DFT results

Task: estimate the r²SCAN+rVV10 result for the 119Sn Mössbauer spectrum of Ag2AuSnTe4 in I-42m.
Answer: isomer shift (IS) at the Sn site relative to CaSnO3 or SnO2 2.07 mm/s, Sn quadrupole splitting 0.03 mm/s, principal EFG component Vzz at the Sn site -0.38 ×10²¹ V/m² and quadrupole asymmetry parameter for tin 0.00

Q: What does r²SCAN+rVV10 give for the 119Sn Mössbauer spectrum of Cu2MgSnTe4 in Pmn2_1?
A: The isomer shift (IS) at the Sn site relative to CaSnO3 or SnO2 is 2.02 mm/s, the Sn quadrupole splitting is -0.08 mm/s, the principal EFG component Vzz at the Sn site is 0.91 ×10²¹ V/m² and the quadrupole asymmetry parameter for tin is 0.38.

Q: What does r2SCAN meta-GGA give for the 119Sn Mössbauer spectrum of YPt2Sn in P2_1/m?
A: The isomer shift (IS) at the Sn site relative to CaSnO3 or SnO2 is 1.71 mm/s, the Sn quadrupole splitting is 0.48 mm/s, the principal EFG component Vzz at the Sn site is -5.26 ×10²¹ V/m² and the quadrupole asymmetry parameter for tin is 0.76.

Task: estimate the r2SCAN meta-GGA result for the 119Sn Mössbauer spectrum of TmPdSn in P-62m.
Answer: isomer shift (IS) at the Sn site relative to CaSnO3 or SnO2 1.67 mm/s, Sn quadrupole splitting -0.78 mm/s, principal EFG component Vzz at the Sn site 8.78 ×10²¹ V/m² and quadrupole asymmetry parameter for tin 0.70

Q: What does r2SCAN meta-GGA give for the 119Sn Mössbauer spectrum of Pd9CuSn2 in P4/mmm?
A: The isomer shift (IS) at the Sn site relative to CaSnO3 or SnO2 is 1.60 mm/s, the Sn quadrupole splitting is 0.13 mm/s, the principal EFG component Vzz at the Sn site is -1.62 ×10²¹ V/m² and the quadrupole asymmetry parameter for tin is 0.00.

Q: What does r2SCAN meta-GGA give for the 119Sn Mössbauer spectrum of In10SnS14 in Pm?
A: The isomer shift (IS) at the Sn site relative to CaSnO3 or SnO2 is 3.67 mm/s, the Sn quadrupole splitting is 0.52 mm/s, the principal EFG component Vzz at the Sn site is -6.04 ×10²¹ V/m² and the quadrupole asymmetry parameter for tin is 0.53.

Q: What does r²SCAN+rVV10 give for the 119Sn Mössbauer spectrum of SnSb4Te7 in P-3m1?
A: The isomer shift (IS) at the Sn site relative to CaSnO3 or SnO2 is 3.43 mm/s, the Sn quadrupole splitting is -0.03 mm/s, the principal EFG component Vzz at the Sn site is 0.35 ×10²¹ V/m² and the quadrupole asymmetry parameter for tin is 0.00.

Q: What does r²SCAN+rVV10 give for the 119Sn Mössbauer spectrum of Tl2ThSnS4 in P2/m?
A: The isomer shift (IS) at the Sn site relative to CaSnO3 or SnO2 is 3.94 mm/s, the Sn quadrupole splitting is -0.23 mm/s, the principal EFG component Vzz at the Sn site is 2.70 ×10²¹ V/m² and the quadrupole asymmetry parameter for tin is 0.42.

Task: estimate the r2SCAN meta-GGA result for the 119Sn Mössbauer spectrum of La3CuSnS7 in P6_3.
Answer: isomer shift (IS) at the Sn site relative to CaSnO3 or SnO2 1.32 mm/s, Sn quadrupole splitting 0.27 mm/s, principal EFG component Vzz at the Sn site -3.29 ×10²¹ V/m² and quadrupole asymmetry parameter for tin 0.00

Task: estimate the r2SCAN meta-GGA result for the 119Sn Mössbauer spectrum of AcBiSnO6 in P-31c.
Answer: isomer shift (IS) at the Sn site relative to CaSnO3 or SnO2 0.16 mm/s, Sn quadrupole splitting -0.25 mm/s, principal EFG component Vzz at the Sn site 3.02 ×10²¹ V/m² and quadrupole asymmetry parameter for tin 0.00

Q: What does r2SCAN meta-GGA give for the 119Sn Mössbauer spectrum of Ba2Pd2Sn in Immm?
A: The isomer shift (IS) at the Sn site relative to CaSnO3 or SnO2 is 1.83 mm/s, the Sn quadrupole splitting is 0.76 mm/s, the principal EFG component Vzz at the Sn site is -9.04 ×10²¹ V/m² and the quadrupole asymmetry parameter for tin is 0.24.

Task: estimate the r²SCAN+rVV10 result for the 119Sn Mössbauer spectrum of SnI2O6F2 in P21.
Answer: isomer shift (IS) at the Sn site relative to CaSnO3 or SnO2 -0.09 mm/s, Sn quadrupole splitting 0.28 mm/s, principal EFG component Vzz at the Sn site -3.30 ×10²¹ V/m² and quadrupole asymmetry parameter for tin 0.50